Calculated properties

formula & symmetry & system & method & remark & enthalpy of solution from the pure element [eV] \\
\hline
HfPdSb & Pnma, orthorhombic & Al at infinite dilution & r2SCAN meta-GGA & it replaces Sb; with a chemical potential of -0.64 eV for the replaced atom & -1.29 \\
YPd5Al2 & I4/mmm & dilute Nb solute & r2SCAN meta-GGA & it replaces Y; with a chemical potential of -2.23 eV for the replaced atom & 0.07 \\